CdO in Fm-3m
functional: GGA-PBEsol
cell parameter a: 4.707 angstrom
volumetric mass density: 8.179 g/cm^3
⟨d$_{NN}$⟩: 2.353 angstrom
average nearest-neighbor distance around Cd (CN = 6): 2.353 angstrom
lab value: a = 4.7 Å, density = 8.15 g/cm³ (293 K, crystalline)

fluorite CaF$_2$, constrained to the CdF$_2$ lattice
functional: HSE06 hybrid DFT
calculated direct band gap: 9.940 eV
lab value: unstrained CaF2 (fluorite, Fm-3m): smallest direct gap = 11.7 eV (single crystal, Γ15-Γ1 interband transition, above exciton peak, reflection spectra)

rock-salt SnP in Fm-3m, cubic
functional: r2SCAN meta-GGA
bulk modulus K: 82 GPa

AlB$_2$ in P6/mmm, hexagonal
functional: r2SCAN meta-GGA
E$_f$: -0.05 eV per atom
lab value: formation enthalpy = -16 kcal/mol (298 K)